Compound & Symmetry & System & Functional & Surface energy [J/m2] \\
\hline
Sr3Nb5O15 (001) & P4/mbm & - & DFT (r2SCAN) & 1.1 \\
Cd4OS3 (221) & P-43m & - & DFT (r2SCAN) & 0.6 \\
TaNi4Al3 (11-20) & R-3m & ISPIN = 1 & DFT (r2SCAN) & 1.9 \\
Rb3CuO2 (110) & P2_1/c & - & DFT (r2SCAN) & 0.3 \\